Relaxed structures from a DFT study of C on Te's site in Bi3SbTe6 (R-3m)

They can include metastable forms and reference structures, such as a clean host or a free molecule. Learned potentials proposed many of the starting structures, and made any amorphous part.

A periodic cell (Bi18CSb6Te35, charge -4), relaxed in r2SCAN+rVV10:
60
Lattice="-4.3691 -2.5225 -10.4233 8.7383 5.045 -10.4233 0 -15.1351 0" pbc="T T T"
Sb 4.347 -7.658 -18.821
Bi 4.313 0.115 -18.62
Te 4.44 -10.021 -17.101
Te 2.26 -6.378 -17.122
Te 4.347 -2.61 -16.997
Te 2.055 1.187 -16.907
Te 0.07 -5.037 -14.294
Te 0.039 -12.608 -14.156
Te 6.508 -8.818 -14.178
Te 4.393 -5.151 -14.151
Te 2.206 -1.23 -14.158
Te 4.475 2.584 -14.151
Te 2.236 -8.781 -14.138
Te 6.619 -1.244 -14.138
Sb 0.035 -15.113 -12.502
Bi -0.023 -7.488 -12.478
Bi 6.612 -3.844 -12.479
Bi -2.207 -11.431 -12.44
Bi 2.312 -11.338 -12.442
Sb 4.412 -7.563 -12.432
Bi 2.105 -3.764 -12.441
Bi -2.33 -3.532 -12.436
Bi 4.443 0.102 -12.443
Bi 7.085 4.09 -12.153
Te -2.164 -13.921 -10.468
Te -0.031 -2.479 -10.474
Te -4.354 -10.088 -10.434
Te -0.008 -10.061 -10.425
Te 4.432 -10.085 -10.355
Te 6.617 -6.422 -10.383
Te 2.195 -6.295 -10.433
Te -2.256 -6.195 -10.383
Te 4.388 -2.547 -10.428
Te 2.212 1.278 -10.398
Te 6.59 1.311 -10.355
Bi -3.425 -1.978 -9.199
Bi -2.211 -8.816 -8.418
Bi 2.185 -8.818 -8.405
Bi 4.368 -5.075 -8.415
Sb -0.087 -5.019 -8.399
Bi 6.562 -1.268 -8.407
Sb 4.335 2.501 -8.387
Bi -0.039 -12.721 -8.322
Bi 2.07 -1.243 -8.324
Bi 6.625 -8.934 -8.197
Te -2.235 -11.386 -6.685
Te 2.219 -11.347 -6.682
Te -0.027 -7.468 -6.699
Te -2.088 -3.758 -6.678
Te 2.129 -3.808 -6.684
Te 4.39 0.024 -6.681
Te 4.286 -7.545 -6.569
Te -0.059 -0.035 -6.626
Te 0.046 -10.032 -3.874
Te 2.378 1.371 -3.926
Te -0.014 -2.566 -3.756
Te 2.103 -6.233 -3.725
Bi 0.146 -12.865 -2.011
Sb 0.023 -5.009 -2.007
C 0.27 0.156 -0.973

A periodic cell (Bi18CSb6Te35, charge -3, atomic moments summing to 0.6 μB), relaxed in r2SCAN+rVV10:
60
Lattice="-4.3691 -2.5225 -10.4233 8.7383 5.045 -10.4233 0 -15.1351 0" pbc="T T T"
C 4.102 2.367 -20.004
Bi 4.252 0.254 -18.874
Sb 4.337 -7.607 -18.847
Te 4.384 -10.063 -17.115
Te 2.239 -6.369 -17.13
Te 2.012 -13.97 -16.968
Te 4.33 -2.55 -17.011
Te 0.023 -5.05 -14.251
Te -0.02 -12.65 -14.18
Te 6.45 -8.853 -14.16
Te 2.226 -8.807 -14.187
Te 4.356 -5.131 -14.165
Te 2.141 -1.254 -14.181
Te 6.596 -1.232 -14.179
Te 4.451 2.569 -14.227
Bi -2.197 -3.762 -12.634
Sb 0.014 -15.121 -12.476
Bi 2.3 -11.38 -12.549
Sb 4.419 -7.589 -12.471
Bi 4.399 0.116 -12.547
Bi -2.177 -11.346 -12.434
Bi -0.01 -7.579 -12.42
Bi 2.196 -3.771 -12.429
Bi 6.541 -3.786 -12.421
Bi 7.527 -10.78 -11.642
Te -2.233 -13.921 -10.49
Te 2.146 -13.89 -10.458
Te 6.585 -6.39 -10.464
Te -2.241 -6.236 -10.463
Te -0.064 -2.533 -10.486
Te -0.018 -10.084 -10.436
Te 4.402 -10.127 -10.408
Te 2.153 -6.321 -10.419
Te 4.363 -2.538 -10.436
Te 8.708 -2.54 -10.419
Te 6.535 1.311 -10.404
Bi -2.708 -16.696 -8.745
Bi -0.074 -12.727 -8.394
Sb 4.332 -12.631 -8.363
Bi 6.712 -9.055 -8.45
Bi -2.245 -8.797 -8.377
Bi 2.257 -8.839 -8.385
Bi 4.364 -5.112 -8.378
Sb -0.051 -5.049 -8.423
Bi 2.05 -1.262 -8.393
Bi 6.581 -1.188 -8.387
Te -0.139 -15.213 -6.712
Te -2.271 -11.389 -6.709
Te 2.17 -11.401 -6.693
Te -0.028 -7.484 -6.704
Te -2.153 -3.778 -6.691
Te 2.105 -3.834 -6.706
Te 4.321 0.018 -6.694
Te 4.326 -7.585 -6.588
Te 2.268 1.308 -3.901
Te 0.001 -10.065 -3.829
Te 2.098 -6.264 -3.743
Te -0.082 -2.583 -3.715
Bi 0.006 -12.647 -2.212
Sb 0.006 -4.984 -2.035

A periodic cell (Bi18CSb6Te35, charge -1, atomic moments summing to 0.6 μB), relaxed in r2SCAN+rVV10 with forces of up to 0.17 eV/Å left:
60
Lattice="-4.3691 -2.5225 -10.4233 8.7383 5.045 -10.4233 0 -15.1351 0" pbc="T T T"
Bi 4.705 0.966 -19.774
Sb 4.305 -7.559 -18.803
Te 2.198 1.157 -17.196
Te 2.216 -6.356 -17.123
Te 4.302 -9.966 -16.967
Te 4.268 -2.447 -17.044
Te 0.081 -5.167 -14.407
Te 0.006 -12.664 -14.183
Te 4.31 -12.61 -14.184
Te 4.335 -5.134 -14.162
Te 6.547 -1.279 -14.16
Te 2.094 -1.22 -14.203
Te 2.249 -8.84 -14.125
Te 6.541 -8.774 -14.054
Bi -2.257 -3.916 -12.722
Bi 2.161 -3.809 -12.569
Sb 0.02 -15.102 -12.451
Bi -2.273 -11.404 -12.535
Bi 6.502 -11.355 -12.53
Bi 0.001 -7.565 -12.524
Bi 2.132 -11.332 -12.36
Sb 4.423 -7.584 -12.412
Bi 6.617 -3.88 -12.441
Bi 4.402 0.015 -12.393
C -2.827 -2.522 -10.616
Te -2.213 -6.315 -10.481
Te -0.522 -2.506 -10.454
Te 2.126 -13.901 -10.407
Te -2.147 -13.826 -10.376
Te -0.055 -10.073 -10.389
Te 4.377 -10.095 -10.37
Te 2.119 -6.293 -10.427
Te 6.545 -6.332 -10.375
Te 4.236 -2.529 -10.417
Te 8.709 -2.517 -10.417
Te 6.55 1.242 -10.449
Sb 4.417 -12.563 -8.398
Bi 2.112 -8.815 -8.412
Sb -0.05 -5.069 -8.412
Bi 4.367 -5.073 -8.449
Bi 0.03 -12.562 -8.303
Bi 6.518 -8.865 -8.254
Bi 2.154 -1.244 -8.32
Bi 6.594 -1.206 -8.346
Bi -2.168 -16.217 -8.154
Bi -2.339 -8.769 -8.244
Te -2.312 -3.815 -6.827
Te 2.273 -11.33 -6.654
Te 2.076 -3.834 -6.69
Te 4.313 0.04 -6.659
Te -2.272 -11.366 -6.645
Te 4.332 -7.565 -6.614
Te -0.041 -7.486 -6.628
Te 0.043 -15.03 -6.458
Te -0.188 -2.669 -3.89
Te 2.094 -6.31 -3.781
Te 2.186 -13.82 -3.704
Te -0.037 -10.274 -3.666
Sb -0.069 -5.091 -2.064
Bi 0.395 -13.338 -1.325

A periodic cell (Bi18CSb6Te35, charge -2), relaxed in r2SCAN+rVV10:
60
Lattice="-4.3691 -2.5225 -10.4233 8.7383 5.045 -10.4233 0 -15.1351 0" pbc="T T T"
Sb 4.337 -7.626 -18.805
Bi 4.327 -0.025 -18.731
Te 2.074 -13.926 -17.083
Te 4.398 -10.063 -17.123
Te 2.201 -6.342 -17.092
Te 4.314 -2.556 -17.004
Te 4.378 -12.583 -14.257
Te 2.128 -1.234 -14.256
Te -0.009 -12.656 -14.19
Te 2.224 -8.781 -14.175
Te 6.508 -8.822 -14.184
Te 4.377 -5.103 -14.18
Te 6.629 -1.229 -14.204
Te -0.058 -4.965 -14.092
Sb 0.031 -15.024 -12.583
Bi 0.001 -7.532 -12.466
Bi 2.277 -3.823 -12.547
Bi 4.393 0.024 -12.539
Bi 6.623 3.762 -12.503
Bi -2.237 -11.311 -12.412
Bi 2.247 -11.312 -12.433
Sb 4.378 -7.615 -12.378
Bi 6.621 -3.752 -12.44
Bi -1.647 -3.489 -11.751
Te -2.182 -13.899 -10.451
Te 2.185 -13.855 -10.48
Te 4.358 -10.06 -10.454
Te 2.176 -6.292 -10.463
Te 4.379 -2.531 -10.474
Te -0.021 -10.093 -10.412
Te 8.678 -10.109 -10.378
Te -2.221 -6.341 -10.386
Te 6.53 -6.325 -10.421
Te 6.529 1.249 -10.431
C -0.306 -2.778 -9.844
Bi 1.635 -1.574 -8.934
Sb -0.131 -4.68 -8.656
Bi -2.002 -1.504 -8.587
Bi -0.014 -12.693 -8.409
Bi 4.306 -5.027 -8.393
Bi 6.47 -1.25 -8.362
Sb 4.311 2.422 -8.396
Bi -2.151 -8.817 -8.279
Bi 2.116 -8.825 -8.309
Bi 6.561 -8.797 -8.312
Te 2.07 -3.709 -6.792
Te 4.189 -0.025 -6.841
Te -2.249 -11.459 -6.68
Te 2.208 -11.431 -6.666
Te 0.037 -0.109 -6.743
Te -0.022 -7.533 -6.635
Te 4.316 -7.536 -6.599
Te -2.174 -3.835 -6.61
Te 0.007 -10.114 -3.811
Te 2.11 -6.246 -3.767
Te 0.181 -2.485 -3.606
Te 2.28 1.208 -3.627
Sb 0.038 -4.934 -2.06
Bi 0.018 -12.609 -2.044
Te 0 -7.583 -0.005

A periodic cell (Bi18CSb6Te35), relaxed in r2SCAN+rVV10 with forces of up to 0.17 eV/Å left:
60
Lattice="-4.3691 -2.5225 -10.4233 8.7383 5.045 -10.4233 0 -15.1351 0" pbc="T T T"
Te 4.342 -5.07 -20.784
Sb 4.363 -7.527 -18.846
Bi 4.351 -0.027 -18.784
Te 4.348 -10.073 -17.052
Te 2.265 -6.37 -17.092
Te 2.071 1.173 -17.1
Te 4.32 -2.551 -17.029
Te -0.008 -12.508 -14.28
Te 0.129 -5.138 -14.326
Te 4.458 -5.184 -14.186
Te 4.363 2.473 -14.201
Te 2.24 -8.776 -14.142
Te 6.47 -8.821 -14.149
Te 6.57 -1.22 -14.132
Te 1.787 -1.427 -13.966
Bi -1.517 -3.377 -12.637
Bi -2.134 -11.372 -12.513
Bi 2.152 -11.379 -12.536
Sb 4.39 -7.543 -12.462
Bi 6.551 -3.8 -12.493
Bi 6.638 3.745 -12.482
Bi -0.017 -7.561 -12.43
Bi 4.346 -0.011 -12.378
Sb -0.073 -15.166 -12.207
Bi 2.19 -3.867 -12.231
C 0.509 -2.154 -12.184
Te -0.001 -10.091 -10.406
Te 4.348 -10.134 -10.373
Te 6.547 -6.306 -10.392
Te -2.174 -6.242 -10.403
Te -4.31 -2.536 -10.402
Te 4.329 -2.531 -10.394
Te 2.119 1.217 -10.417
Te 6.512 1.239 -10.419
Te -2.249 -13.922 -10.336
Te 2.129 -6.334 -10.343
Bi 6.551 -8.883 -8.473
Bi -2.229 -8.781 -8.486
Sb 4.325 -12.596 -8.431
Bi 2.237 -8.865 -8.381
Bi 6.571 -1.306 -8.379
Bi -0.05 -12.627 -8.327
Bi 4.348 -5.092 -8.326
Bi 2.141 -1.266 -8.306
Bi -2.268 -16.388 -8.209
Sb -0.048 -5.091 -8.202
Te -2.236 -11.359 -6.686
Te 2.224 -11.362 -6.667
Te 4.27 0.002 -6.68
Te 4.391 -7.565 -6.617
Te -0.028 -7.476 -6.645
Te 2.149 -3.822 -6.562
Te -0.023 -15.12 -6.522
Te -2.208 -3.852 -6.533
Te 2.131 -13.675 -3.888
Te 0.005 -10.09 -3.791
Te 2.11 -6.276 -3.715
Te 0.099 -2.54 -3.691
Bi -0.036 -12.617 -2.024
Sb 0.04 -4.943 -2.044

A periodic cell (Bi18CSb6Te35, charge -4), relaxed in r2SCAN+rVV10:
60
Lattice="-4.3691 -2.5225 -10.4233 8.7383 5.045 -10.4233 0 -15.1351 0" pbc="T T T"
Te 4.367 -5.085 -20.829
Sb 4.373 -7.638 -18.842
Bi 4.312 -0.025 -18.758
Te 2.047 -13.908 -17.115
Te 4.327 -10.058 -17.086
Te 2.234 -6.352 -17.129
Te 4.324 -2.58 -17.061
Te 2.181 -1.231 -14.362
Te -0.006 -12.535 -14.265
Te 4.336 -12.588 -14.229
Te 6.479 -8.818 -14.177
Te 4.437 -5.13 -14.199
Te -0.072 -4.974 -14.203
Te 6.608 -1.269 -14.172
Te 2.206 -8.744 -14.139
Bi 2.202 -3.763 -12.671
Sb -0.003 -0.28 -12.641
Bi -2.155 -11.374 -12.482
Bi 2.141 -11.367 -12.485
Bi -0.023 -7.456 -12.469
Bi 4.369 0.014 -12.486
Bi 6.622 3.756 -12.52
Sb 4.341 -7.592 -12.371
Bi 6.598 -3.786 -12.416
Bi -0.997 -3.033 -11.641
Te -2.138 -13.986 -10.473
Te 2.136 -6.212 -10.483
Te 4.316 -2.53 -10.481
Te 2.138 1.221 -10.488
Te -0.027 -10.078 -10.434
Te 4.345 -10.075 -10.449
Te -2.223 -6.253 -10.38
Te 6.533 -6.331 -10.428
Te -4.356 -2.564 -10.39
Te 6.517 1.246 -10.447
C -0.257 -2.746 -9.449
Bi 1.654 -1.568 -8.694
Sb -0.175 -4.699 -8.456
Bi -0.041 -12.669 -8.424
Bi 6.587 -8.86 -8.42
Bi 2.139 -8.785 -8.359
Bi -2.161 -8.738 -8.4
Bi 4.325 -5.069 -8.399
Bi -2.058 -1.498 -8.412
Bi 6.466 -1.287 -8.413
Sb 4.265 2.411 -8.441
Te 4.246 0.004 -6.782
Te -2.247 -11.431 -6.728
Te 2.212 -11.374 -6.73
Te 2.127 -3.775 -6.667
Te -0.03 -7.611 -6.596
Te 4.339 -7.53 -6.64
Te -0.017 -0.035 -6.63
Te -2.272 -3.879 -6.499
Te 2.167 -13.88 -3.847
Te 0.006 -10.126 -3.791
Te 2.102 -6.256 -3.757
Te 0.066 -2.565 -3.695
Bi 0.05 -12.641 -2.075
Sb 0.016 -4.953 -2.086

A periodic cell (Bi18CSb6Te35, charge -4, atomic moments summing to 1.3 μB), relaxed in r2SCAN+rVV10:
60
Lattice="-4.3691 -2.5225 -10.4233 8.7383 5.045 -10.4233 0 -15.1351 0" pbc="T T T"
Sb 4.365 -7.618 -18.843
Bi 4.316 -0.033 -18.801
Te 2.051 -13.919 -17.132
Te 4.324 -10.049 -17.088
Te 2.254 -6.389 -17.141
Te 4.308 -2.584 -17.07
Te 0.002 -5.082 -14.424
Te 2.14 -1.224 -14.341
Te -0.019 -12.591 -14.234
Te 4.332 -12.597 -14.215
Te 6.465 -8.829 -14.169
Te 4.444 -5.174 -14.231
Te 6.59 -1.274 -14.166
Te 2.206 -8.801 -14.142
Bi 2.089 -3.825 -12.698
Sb -0.102 -0.117 -12.657
Bi -0.025 -7.441 -12.562
Bi 4.332 -0.014 -12.503
Bi 6.625 3.746 -12.493
Bi -2.209 -11.366 -12.429
Bi 2.17 -11.366 -12.439
Sb 4.35 -7.58 -12.387
Bi 6.552 -3.794 -12.437
Bi -0.799 -2.98 -11.51
Te -2.148 -13.981 -10.483
Te 2.12 -6.217 -10.48
Te 4.271 -2.557 -10.477
Te 2.114 1.192 -10.47
Te -0.039 -10.076 -10.441
Te 4.337 -10.091 -10.441
Te 6.53 -6.345 -10.437
Te -2.209 -6.22 -10.424
Te -4.343 -2.572 -10.4
Te 8.712 -2.554 -10.423
Te 6.501 1.229 -10.437
C -0.159 -2.678 -9.349
Bi 1.748 -1.511 -8.579
Bi -0.045 -12.641 -8.427
Bi 6.612 -8.864 -8.431
Bi 2.127 -8.779 -8.385
Bi -2.175 -8.716 -8.421
Bi 4.328 -5.086 -8.411
Sb -0.11 -4.685 -8.422
Bi -2.018 -1.478 -8.378
Bi 6.442 -1.296 -8.404
Sb 4.266 2.429 -8.42
Te -2.26 -11.403 -6.737
Te 2.195 -11.349 -6.734
Te 4.335 -7.572 -6.65
Te 4.272 0.014 -6.724
Te -0.022 -15.141 -6.584
Te -0.042 -7.589 -6.619
Te 2.133 -3.815 -6.627
Te -2.272 -3.877 -6.517
Te 2.185 -13.848 -3.912
Te -0.016 -10.119 -3.784
Te 2.087 -6.286 -3.758
Te 0.066 -2.56 -3.686
Bi 0.067 -12.666 -2.118
Sb 0.02 -4.939 -2.066

A periodic cell (Bi18CSb6Te35, charge -3, atomic moments summing to 0.6 μB), relaxed in r2SCAN+rVV10:
60
Lattice="-4.3691 -2.5225 -10.4233 8.7383 5.045 -10.4233 0 -15.1351 0" pbc="T T T"
Sb 4.359 -7.622 -18.836
Bi 4.321 -0.022 -18.768
Te 2.059 -13.917 -17.119
Te 4.349 -10.056 -17.098
Te 2.223 -6.349 -17.124
Te 4.325 -2.565 -17.055
Te 2.158 -1.233 -14.335
Te -0.012 -12.653 -14.195
Te 4.347 -12.588 -14.231
Te 2.202 -8.781 -14.153
Te 6.479 -8.82 -14.188
Te 4.4 -5.12 -14.196
Te -0.078 -4.972 -14.153
Te 6.613 -1.254 -14.178
Sb -0.039 -0.126 -12.66
Bi 2.228 -3.794 -12.634
Bi -0.018 -7.483 -12.473
Bi 4.363 0.017 -12.496
Bi 6.636 3.752 -12.531
Bi -2.206 -11.364 -12.433
Bi 2.189 -11.357 -12.44
Sb 4.348 -7.606 -12.375
Bi 6.598 -3.77 -12.422
Bi -1.199 -3.151 -11.612
Te -2.161 -13.962 -10.473
Te 4.357 -10.078 -10.453
Te 2.149 -6.242 -10.473
Te 4.329 -2.534 -10.468
Te 2.135 1.216 -10.483
Te -0.031 -10.092 -10.424
Te 6.527 -6.334 -10.43
Te -2.195 -6.227 -10.405
Te -4.335 -2.553 -10.414
Te 8.734 -2.547 -10.421
Te 6.519 1.249 -10.447
C -0.245 -2.754 -9.53
Bi 1.67 -1.566 -8.725
Sb -0.134 -4.71 -8.481
Bi -0.036 -12.67 -8.419
Bi 2.135 -8.805 -8.36
Bi 6.596 -8.84 -8.397
Bi -2.155 -8.736 -8.381
Bi 4.327 -5.064 -8.398
Bi -2.032 -1.484 -8.42
Bi 6.463 -1.267 -8.397
Sb 4.282 2.411 -8.425
Te 4.238 -0.003 -6.782
Te -2.254 -11.414 -6.728
Te 2.201 -11.393 -6.715
Te 2.124 -3.772 -6.683
Te -0.022 -7.577 -6.621
Te 4.345 -7.562 -6.64
Te 0.003 -0.045 -6.636
Te -2.245 -3.868 -6.531
Te 2.177 -13.869 -3.833
Te -0.01 -10.11 -3.804
Te 2.11 -6.271 -3.763
Te 0.098 -2.542 -3.706
Bi 0.034 -12.63 -2.089
Sb 0.025 -4.936 -2.107

A periodic cell (Bi18CSb6Te35, charge -1, atomic moments summing to 0.5 μB), relaxed in r2SCAN+rVV10 with forces of up to 0.17 eV/Å left:
60
Lattice="-4.3691 -2.5225 -10.4233 8.7383 5.045 -10.4233 0 -15.1351 0" pbc="T T T"
Te 4.345 -5.073 -20.791
Sb 4.368 -7.574 -18.817
Bi 4.345 -0.028 -18.802
Te 4.408 -10.11 -17.118
Te 2.253 -6.369 -17.076
Te 2.071 1.17 -17.108
Te 4.321 -2.545 -17.034
Te -0.01 -12.505 -14.272
Te 0.115 -5.127 -14.306
Te 2.248 -8.786 -14.156
Te 4.458 -5.18 -14.183
Te 4.36 2.477 -14.195
Te 6.457 -8.822 -14.144
Te 6.572 -1.222 -14.13
Te 1.799 -1.415 -13.993
Bi -1.497 -3.363 -12.57
Bi -2.142 -11.375 -12.497
Bi 2.158 -11.379 -12.518
Sb 4.381 -7.545 -12.456
Bi 6.551 -3.791 -12.476
Bi 6.634 3.749 -12.458
Bi -0.007 -7.564 -12.447
Bi 4.33 -0.021 -12.399
Sb -0.056 -15.159 -12.203
Bi 2.198 -3.852 -12.225
C 0.539 -2.138 -12.177
Te -0.003 -10.096 -10.399
Te 4.342 -10.123 -10.382
Te 6.534 -6.304 -10.385
Te -2.175 -6.249 -10.402
Te -4.325 -2.531 -10.398
Te 4.322 -2.524 -10.388
Te 2.12 1.21 -10.419
Te 6.51 1.236 -10.415
Te -2.247 -13.928 -10.333
Te 2.114 -6.32 -10.333
Bi 6.582 -8.87 -8.462
Bi -2.207 -8.766 -8.471
Sb 4.318 -12.609 -8.425
Bi 2.211 -8.844 -8.351
Bi 6.558 -1.311 -8.366
Bi -0.052 -12.633 -8.329
Bi 4.342 -5.09 -8.323
Sb -0.071 -4.92 -8.281
Bi -2.078 -1.385 -8.32
Bi 2.027 -1.329 -8.314
Te -2.237 -11.378 -6.682
Te 2.222 -11.367 -6.663
Te -0.033 -7.439 -6.689
Te 4.254 -0.002 -6.713
Te 4.377 -7.556 -6.606
Te 2.122 -3.817 -6.559
Te -0.031 -15.14 -6.512
Te -2.21 -3.849 -6.534
Te 2.13 -13.691 -3.858
Te 0.001 -10.08 -3.798
Te 2.104 -6.278 -3.711
Te 0.101 -2.539 -3.663
Bi -0.04 -12.604 -2.035
Sb 0.042 -4.951 -2.019

A periodic cell (Bi18CSb6Te35, charge +4, atomic moments summing to 1.1 μB), relaxed in r2SCAN+rVV10 with forces of up to 0.13 eV/Å left:
60
Lattice="-4.3691 -2.5225 -10.4233 8.7383 5.045 -10.4233 0 -15.1351 0" pbc="T T T"
Sb 4.325 -7.547 -18.764
Bi 4.182 -0.076 -18.795
Te 4.339 -9.984 -17.089
Te 2.064 -13.887 -17.036
Te 2.19 -6.321 -17.022
Te 4.276 -2.51 -16.946
Te -0.038 -4.983 -14.26
Te -0.029 -12.601 -14.162
Te 2.184 -8.796 -14.158
Te 6.449 -8.822 -14.154
Te 4.368 -5.099 -14.192
Te 6.599 -0.93 -14.203
Te 2.118 -1.16 -14.137
Sb -0.045 -15.068 -12.475
Bi -2.27 -11.283 -12.537
Sb 4.346 -7.578 -12.507
Bi -0.023 -7.486 -12.503
Bi 2.168 -3.805 -12.516
Bi 6.549 -3.938 -12.372
Bi 2.014 -11.251 -12.313
Bi 6.48 -11.291 -12.297
Bi -2.045 -3.706 -12.334
Bi 4.258 -0.05 -12.301
Te -0.017 -10.067 -10.472
Te 8.624 -10.122 -10.456
Te 6.515 -6.259 -10.462
Te -0.051 -2.495 -10.487
Te 4.309 -2.436 -10.464
Te -2.246 -13.824 -10.39
Te 2.103 -13.847 -10.368
Te 4.327 -10.01 -10.371
Te -2.226 -6.28 -10.403
Te 2.178 -6.265 -10.416
Te 8.705 -2.483 -10.407
Te 6.534 1.296 -10.321
Sb 0.109 -5.098 -8.46
Bi -2.19 -16.164 -8.409
Sb 4.267 -12.579 -8.357
Bi -0.064 -12.55 -8.325
Bi 6.472 -8.873 -8.307
Bi -2.314 -8.78 -8.252
Bi 2.136 -8.806 -8.308
Bi 4.354 -5.087 -8.293
Bi 6.495 -1.267 -8.298
Bi 2.156 -1.185 -8.285
Te -2.102 -3.79 -6.695
Te 2.086 -3.79 -6.67
Te -0.043 -15.067 -6.57
Te -2.297 -11.355 -6.607
Te 2.196 -11.342 -6.608
Te -0.035 -7.452 -6.644
Te 4.321 0.107 -6.609
Te 4.32 -7.551 -6.547
C -1.674 -4.08 -4.658
Te -0.05 -10.076 -3.83
Te -0.279 -2.718 -3.803
Te 2.233 -13.83 -3.746
Te 2.066 -6.206 -3.729
Bi -0.01 -12.596 -2.09
Sb 0.052 -5.032 -1.811

A periodic cell (Bi18CSb6Te35, charge +3, atomic moments summing to 0.5 μB), relaxed in r2SCAN+rVV10 with forces of up to 0.14 eV/Å left:
60
Lattice="-4.3691 -2.5225 -10.4233 8.7383 5.045 -10.4233 0 -15.1351 0" pbc="T T T"
Te 4.369 -5.087 -20.722
Sb 4.36 -7.357 -18.907
Bi 4.486 -0.05 -18.693
Te 2.281 -6.295 -17.061
Te 2.357 -13.636 -16.892
Te 4.426 -2.515 -16.938
Te 4.315 -10.511 -16.702
C 3.219 -12.053 -15.79
Te -0.123 -12.732 -14.238
Te 2.228 -8.77 -14.196
Te 0.054 -5.099 -14.191
Te 4.374 -5.124 -14.163
Te 6.556 -8.82 -14.101
Te 2.197 -1.179 -14.063
Te 6.599 -1.19 -14.091
Bi 2.555 -11.65 -13.63
Bi -2.058 -3.819 -12.456
Bi 6.6 -3.806 -12.535
Sb 4.434 -7.583 -12.415
Bi 2.209 -3.843 -12.425
Sb -0.002 -0.033 -12.427
Bi -2.148 -11.356 -12.341
Bi 0.028 -7.625 -12.349
Bi 4.401 -0.18 -12.166
Bi 6.728 3.858 -12.212
Te -2.185 -13.911 -10.356
Te 0.068 -10.15 -10.372
Te 4.358 -10.099 -10.378
Te 2.245 -6.308 -10.378
Te 6.533 -6.273 -10.439
Te 4.402 -2.524 -10.391
Te 2.232 -13.808 -10.27
Te -2.161 -6.312 -10.342
Te 0.002 -2.514 -10.347
Te 6.611 1.276 -10.302
Bi 6.414 -8.822 -8.573
Sb 4.177 -12.701 -8.449
Bi -2.062 -8.837 -8.379
Sb 0.085 -5.082 -8.369
Bi -0.099 -12.634 -8.313
Bi 2.157 -8.863 -8.306
Bi 2.203 -1.257 -8.297
Bi 4.364 -5.125 -8.214
Bi -2.069 -1.356 -8.174
Bi 6.584 -1.166 -8.208
Te -2.292 -11.383 -6.625
Te 2.176 -11.426 -6.646
Te 4.377 -7.621 -6.58
Te 0.046 -7.503 -6.598
Te -2.014 -3.88 -6.592
Te 2.15 -3.839 -6.579
Te 4.352 0.106 -6.578
Te 0.029 -0.017 -6.491
Te 0.063 -10.086 -3.796
Te 2.15 -6.296 -3.674
Te 0.03 -2.574 -3.695
Te 2.295 1.292 -3.696
Bi 0.028 -12.54 -2.004
Sb 0.035 -4.981 -2.041
Te 0.017 -0.032 -0.026
